Calculated properties

* YTaO4 (P21), +1% biaxial strain in the (001) plane: revPBE directionally averaged hole effective mass (harmonic mean) 2.027 m0